Simulation summary

We ran r²SCAN+rVV10 on RaGdCl<sub>5</sub> (C2/c, #15) and found that its size of the spin moment per gadolinium atom with spin-orbit interaction included is 6.93 Bohr magnetons and its total spin magnetization with SOC is 6.97 μB per formula unit.
We ran r²SCAN+U on Bi<sub>2</sub>CuMnO<sub>6</sub> (C2/m, #12) and found that its size of the spin moment per copper atom with spin-orbit interaction included is 0.65 Bohr magnetons and its size of the spin moment per manganese atom with spin-orbit interaction included is 2.60 Bohr magnetons.
We ran HSE on Li<sub>2</sub>UV<sub>2</sub>Se<sub>6</sub> (C2/m, #12) and found that its calculated energy band gap is 1.45 eV.
When Sc<sub>2</sub>ZnAl<sub>3</sub> (Pmm2, #25) is calculated with r²SCAN, the EFG V<sub>zz</sub> (Zn) is 4.85 ×10²¹ V/m², the (V<sub>xx</sub> − V<sub>yy</sub>)/V<sub>zz</sub> at the Zn site is 0.14, the magnitude of the Zn quadrupole coupling constant is 14.3 MHz and the maximum zinc nuclear quadrupole resonance (NQR) frequency is 4.28 MHz.
When CaNi<sub>4</sub>Ga<sub>6</sub> (P-6m2, #187) is calculated with r²SCAN, the ρλ figure of merit along the worst transport axis is 24.1 ×10⁻¹⁶ Ω m².
We ran r²SCAN on CeZnN<sub>2</sub> (R-3m, #166) and found that its hole effective mass in the ab plane is 1.3 m_0 and its hole effective mass along [001] is 1.3 m_0.
We ran r²SCAN+rVV10 on K<sub>3</sub>TeCl (P2<sub>1</sub>/m, #11) and found that its mean atoms-in-molecules (AIM) charge on K is 0.80 e, its mean atoms-in-molecules (AIM) charge on Te is -1.52 e and its mean atoms-in-molecules (AIM) charge on Cl is -0.87 e.
When Ca<sub>6</sub>AgZn (I4/mmm, #139) is calculated with r²SCAN, the mean atomic volume is 33.6 Å^3/atom.